Simulation summary

YNi2Al in R-3m, No. 166 by r²SCAN => mean Bader basin volume (Y) 15.8 Å³, mean Bader basin volume (Ni) 20.8 Å³, mean Bader basin volume (Al) 9.4 Å³
KNa2MgH5 in Immm, No. 71 by r²SCAN => mean Bader basin volume (K) 21.2 Å³, mean Bader basin volume (Na) 10.0 Å³, mean Bader basin volume (Mg) 5.8 Å³, mean Bader basin volume (H) 15.6 Å³
Y2AuIn8 in P4/mmm, No. 123 by r²SCAN => mean Bader basin volume (Y) 17.4 Å³, mean Bader basin volume (Au) 25.3 Å³, mean Bader basin volume (In) 26.2 Å³
C10H23NOZn in P-1, No. 2 by r²SCAN+rVV10 => mean Bader basin volume (N) 8.8 Å³, mean Bader basin volume (H) 6.9 Å³, mean Bader basin volume (Zn) 12.7 Å³, mean Bader basin volume (C) 8.7 Å³, mean Bader basin volume (O) 12.4 Å³
C10H12CdN4O4 in P-1, No. 2 by r²SCAN+rVV10 => mean Bader basin volume (Cd) 14.6 Å³, mean Bader basin volume (C) 9.4 Å³, mean Bader basin volume (O) 16.2 Å³, mean Bader basin volume (N) 12.2 Å³, mean Bader basin volume (H) 5.7 Å³
Mg3(BO3)F3 in P63/m, No. 176 by r²SCAN => mean Bader basin volume (Mg) 4.5 Å³, mean Bader basin volume (B) 1.5 Å³, mean Bader basin volume (O) 14.2 Å³, mean Bader basin volume (F) 14.5 Å³
V6RhAl in Pm-3, No. 200 by r²SCAN => mean Bader basin volume (V) 12.2 Å³, mean Bader basin volume (Rh) 20.5 Å³, mean Bader basin volume (Al) 14.0 Å³
WRu3 in Pmm2, No. 25 by r²SCAN => mean Bader basin volume (W) 13.4 Å³, mean Bader basin volume (Ru) 14.3 Å³
Pd8Pt2Ge in C2/m by r²SCAN => mean Bader basin volume (Pd) 14.6 Å³, mean Bader basin volume (Pt) 16.7 Å³, mean Bader basin volume (Ge) 13.1 Å³
La4GeSi3 in Pmm2 by r²SCAN => mean Bader basin volume (La) 25.6 Å³, mean Bader basin volume (Ge) 27.2 Å³, mean Bader basin volume (Si) 26.6 Å³
SrNiHfS3 in P21/m, No. 11 by r²SCAN => mean Bader basin volume (Sr) 18.3 Å³, mean Bader basin volume (Ni) 12.2 Å³, mean Bader basin volume (Hf) 12.6 Å³, mean Bader basin volume (S) 25.7 Å³
BaV12S16 in Cm, No. 8 by r²SCAN => mean Bader basin volume (Ba) 29.0 Å³, mean Bader basin volume (V) 9.8 Å³, mean Bader basin volume (S) 23.0 Å³
Pt4Cu3Sb in I4/mmm, No. 139 by r²SCAN => mean Bader basin volume (Pt) 17.5 Å³, mean Bader basin volume (Cu) 10.4 Å³, mean Bader basin volume (Sb) 14.9 Å³
Ba6PtP2 in C2/m by r²SCAN+rVV10 => mean Bader basin volume (Ba) 49.9 Å³, mean Bader basin volume (Pt) 46.4 Å³, mean Bader basin volume (P) 43.8 Å³
Na3UF8 in I4/mmm by r²SCAN+U => mean Bader basin volume (Na) 8.0 Å³, mean Bader basin volume (U) 14.3 Å³, mean Bader basin volume (F) 14.7 Å³
TiPdAuZn in F-43m by r²SCAN => mean Bader basin volume (Ti) 9.8 Å³, mean Bader basin volume (Pd) 18.6 Å³, mean Bader basin volume (Au) 21.3 Å³, mean Bader basin volume (Zn) 12.1 Å³